[DFT (r2SCAN)] LiFrPo in P4/nmm, No. 129: cell volume per atom = 39.5 Å3/atom
[PET-OMat-S (machine-learned potential)] NiCo3Mn4 in I4/mmm, No. 139: C44 = 107.8 GPa, Hill-averaged Poisson ratio = 0.283, polycrystalline longitudinal elastic wave velocity vl = 5.945 km/s, vt (polycrystal) = 3.269 km/s, Debye temperature from elastic constants = 476.1 K
[r2SCAN+D3(BJ)] Y2CI2 in P-3m1, No. 164, isolated sheet, 3L: me* = 0.36 mₑ
[SevenNet-0 (machine-learned potential)] Zn2SiO4-V, point defect Pb_Zn (site 3 of 3), substituted fraction x = 1/8: energy of substitution = 2.36 eV
[DFT-PBEsol] Ag7Cu in Cmmm: calculated electronic band gap = 0.00 eV
[PET-OMat-S (machine-learned potential)] UAg2Tl2Se4 in C2/m, (010) surface, 8.3 Å film: surface energy σ = 0.38 J m⁻²
[DFT (r2SCAN)] MgZn5S4Se2 in P3m1, Sb substituting for Se (next to 3 Mg and 1 Zn), 1 in 6: net magnetic moment of the simulation cell (spin only) = 1 μB, largest local magnetic moment (spin contribution) = 0.290 μB
[PBEsol+D3(BJ)] PuGe3(111) surface in Pm-3m, No. 221, thickness t = 4.8 Å (remark: not the ground state): WF = 3.46 eV